antimony telluride, Sb recoil, tetradymite structure, recoil atom with 6 Te bonds, 140-atom supercell at 0 K, r2SCAN+rVV10 equilibrium lattice, kicked along [-0.07 1 -0.93 -0.04], 44° off the nearest bond, line of flight 2.0 Å from the Sb atom 3.8 Å ahead, one trajectory, recoil energy 9.95 eV by r²SCAN molecular dynamics => PKA displacement magnitude Δr(t = 863.26 fs) 2.02 Å